First-principles data

TaC [Fm-3m, cubic], Ni-on-Ta substitution, element-rich limits at μi = μi(pure element) or where a vacancy formation energy reaches zero, other compounds neglected
functional: PBEsol on r2SCAN geometries
remark: not checked against measurements
dissolution energy of Ni from bulk Ni (Ta-rich): 2.87 eV
dissolution energy of Ni from bulk Ni (C-rich): 2.44 eV

TiCp(NMe2)3 adsorbed on bare C54-TiSi2(001), 0.64 intact molecules per nm²
functional: r2SCAN+rVV10
remark: not checked against measurements; the thin slab distorts; the surface is metastable, as it has a lower form
E_ads (negative for stable adsorption): -1.45 eV